Ca4Sn2S3O5 (Pm, #6), -0.5% biaxial strain parallel to (001) by GGA-PBEsol -> electron effective mass m* 0.31 m₀
BiVCl6 (R-3, #148) by PBEsol+SOC -> magnetic moment 0.25 μB per atom
NiPd2Co (I4/mmm, #139) by r2SCAN meta-GGA (remark: doubtful: it relaxed to a cell whose proportions differ from the given one's by over 8%) -> bulk modulus 183 GPa
Pd3InSn2 (P6/mmm), on the lattice of Ni3InSn2 by HSE06 hybrid DFT -> density of states N(E) averaged over approximately EF ± 0.2 eV 0.161 states/eV per atom
Cr3Mo3Si2 (R-3, #148) by r2SCAN meta-GGA -> lattice constant a 6.660 angstrom, cell length c 16.24 angstrom, mass per unit volume 7.988 g/cc, mean nearest-neighbor separation 2.363 angstrom, minimum first-shell coordination distance d_min of Mo 2.371 angstrom, d_max from Mo to its first coordination shell 2.934 angstrom
Mn3Fe3Pt2Ni2 (P4mm, #99) by PET-OMat-S (machine-learned potential) -> formation energy per atom -0.09 eV/atom
Ti8Al4CN3 (P-3m1, #164) by PET-MAD-S 1.6 (machine-learned potential) -> mean atomic volume 13.4 Å³ per atom
TaPd (P4/nmm, #129), under biaxial strain of +3% in the (001) plane, other dimensions fixed by HSE06 hybrid DFT -> density of states N(E) averaged over approximately EF ± 0.2 eV 0.354 states/eV per atom, avg. Fermi velocity vF 6.800 10⁵ m/s
BaCaTi2O6 (Pmm2, #25), +2.4% biaxial strain parallel to (100) by HSE06 hybrid DFT -> lattice constant a 3.824 angstrom, lattice parameter b 5.705 angstrom, cell length c 5.766 angstrom, mass per unit volume 4.873 g/cc, mean nearest-neighbor separation 1.995 angstrom, minimum first-shell coordination distance d_min of Ca 2.359 angstrom
Ba2SrY3Ag3Sn3 (Imm2, #44), -1% biaxial strain parallel to (100) by r2SCAN meta-GGA -> d_max from Sr to its first coordination shell 3.312 angstrom, lattice strain Δd/d0 of the (100) planes 0.987 %
KAuCl4 (potassium tetrachloroaurate) (P2_1/c, #14), uniaxial strain ε = +1.6% along [010] by r2SCAN meta-GGA -> electron effective mass m* 0.95 m₀
Ti3MoAl2 (P-3m1, #164), +1.5% strain along the [0001] axis, no transverse cell relaxation by HSE06 hybrid DFT (remark: doubtful: the average over energy may be far from the value at the Fermi level itself, and can even change the other way) -> density of states N(E) averaged over approximately EF ± 0.2 eV 0.212 states/eV per atom